{"compound": "CaNiCo2O6", "space_group": "Cm", "method": "HSE06", "calculated energy gap [eV]": 3.0}